According to HSE03, orthorhombic ordered Al0.5In0.5P0.25As0.5Sb0.25 (Pmm2) (remark: doubtful: it includes the strain energy of another functional's geometry) has a ΔE_mix vs. Pmm2 In4PAs2Sb and Pmm2 Al4PAs2Sb of 15.70 meV/atom.